First-principles data

Within PBEsol on HSE06 geometries, the nitrogen-sulfur pair (N_C–S_C) in 4H-SiC (4H polytype, charge 0, spin 1/2, on the hexagonal site of C and the quasi-cubic site of C, about Cs symmetry, nucleus: Si with 3 C at 1.84 Å and 1 S at 2.33 Å, with the most spin) (remark: probably depends on the cell's size) is found to have a Voronoi spin population of the atom of 0.179 electrons.